Simulation summary

α-cristobalite SiO2(101) with 4.9 single silanols per nm², reaction O-SiH2Me* + O → O-SiH2(CH2)* + OH (hydrogen abstraction by a radical; following O-H* + SiH3Me → O-SiH2Me* + H2; the grafted Si is bonded to one O of the surface), 1.63 nm² cell
functional: r²SCAN+rVV10
vacuum-referenced highest occupied level of the unreacted slab: -7.92 eV
position of the initial slab's lowest empty electronic state relative to E$_{vac}$: -1.47 eV
vacuum-aligned highest occupied eigenvalue of the slab in the final state without any gas-phase product: -6.52 eV
slab LUMO energy relative to vacuum after the reaction step (any gaseous product removed): -3.44 eV